Simulation summary

- a-In–Ga–Zn–O with cation ratio In:Ga:Zn = 5:1:6, Zn atom (neighbours O at 1.96, 2.03 and 2.03 Å; H at 1.68 Å; nearest metal Zn at 2.87 Å; 1.68 Å from the defect) at two interstitial H from a split H2 (charge 0; as one H on metal and a hydroxyl; the metals nearest to either H are Zn at 1.7 Å, Zn at 1.8 Å, In at 2.7 Å, Zn at 2.7 Å and Zn at 2.7 Å): r²SCAN (remark: such values missed their lab check; a learned potential made the glass) nuclear quadrupole coupling constant C_Q of ⁶⁷Zn 13.8 MHz, asymmetry parameter of the nuclear quadrupole interaction 0.85
- reaction Rh(EtCp)(chd)* + O* → Rh(cyclo[CH2CHCHCHCHCH])(EtCp)* + OH* on Rh(100), chd: 1,3-cyclohexadiene: harmonic transition-state theory on RPBE//rev-vdW-DF2 base-10 logarithm of the per-site forward rate constant in s⁻¹ at 200 °C and unit coverages 1.5, base-10 logarithm of the per-site forward rate constant in s⁻¹ at 300 °C and unit coverages 3.6, base-10 logarithm of the per-site forward rate constant in s⁻¹ at 400 °C and unit coverages 5.0
- atomic H adsorbed on Ir(211) precovered with 2.2 hfac per nm², 1.82 nm² cell, hfac: hexafluoroacetylacetonate: r²SCAN+rVV10//rev-vdW-DF2 (remark: the same calculation in rev-vdW-DF2 missed its lab check on clean surfaces; the clean surface's cell may differ in width) change in E_ads with respect to the pristine surface (positive = less strongly bound) 0.19 eV
- reaction Ir(cyclo[CCH2CH2CHCHCH2CH2CH])(EtCp)* → Ir(EtCp)* + cyclo[CCH2CH2CHCHCH2CH2CH]* on Si-terminated IrSi(011) (axes b < a < c): harmonic transition-state theory on RPBE//rev-vdW-DF2 (remark: the barrier may be far too high, as the path may not begin at the reactant's lowest pose) decadic logarithm of the forward rate coefficient in s⁻¹ at 200 °C 1.2, decadic logarithm of the forward rate coefficient in s⁻¹ at 300 °C 3.4, decadic logarithm of the forward rate coefficient in s⁻¹ at 400 °C 4.9, log₁₀(k_−1/s⁻¹), reverse step, per site with θ = 1 for each reacting adsorbate, T = 300 °C -7.1
- alpha-Al2O3 in R-3c, N on O's site next to Si on Al's site, charge -1, spin 1/2, about C1 symmetry, nucleus: Al with 6 O at 1.84 to 1.97 Å, 3.34 Å from the atom with the most spin: r²SCAN on HSE06 geometries (remark: this charge is never the stable one; the isotropic part lacks core polarization) ²⁷Al isotropic hyperfine coupling constant 23.7 MHz, ²⁷Al dipolar hyperfine coupling b (A∥ = a_iso + 2b) 1.28 MHz
- Al(C₂H₅)₃ on aluminum-terminated γ-TiAl(110) with a pre-existing iodine coverage of 6.6 atoms per nm², periodic surface cell of 1.37 square nanometres: rev-vdW-DF2 (remark: this method missed its lab check on clean surfaces; the surface itself rearranges; may include a further rebuilding of the surface) adsorption energy ΔE_ads (exothermic negative) -0.73 eV
- product complex of the gas-phase ligand exchange MoOF4 + Al(N(CH3)2)3 → MoO(N(CH3)2)F3 + Al(N(CH3)2)2F, total electron spin 0: ωB97X-D3(BJ) scissile Mo–F bond distance 4.22 Å, Mayer bond index of the Mo-F bond that the reaction cleaves 0.00, scissile Al–N bond distance 1.96 Å, Mayer bond index of the Al-N bond that the reaction cleaves 0.57, molybdenum–nitrogen distance for the bond that the reaction forms 2.14 Å, MBO of the Mo–N bond that forms in the reaction 0.69
- first transition state in the aqueous cleavage of the Si-Si bond of SiH2-Si on an edge of a ten-atom cage cut from silicon and capped with H, as on a (100) face (a cluster model of silicon) by water (helped by H3PO4), 3 further explicit waters, etchant at 1 mol/L, direct path with no adduct; at this point: Si-O forms, Si-Si breaks and 2 H transfers: ωB97M-V/SMD//B3LYP-D4 Si(central)–Si(leaving) Wiberg index 0.45, intrinsic atomic orbital (IAO) charge on the Si center 0.68 e, partial charge on the leaving silicon from intrinsic atomic orbital analysis -0.28 e, Si-O Wiberg bond order (forming bond) 0.50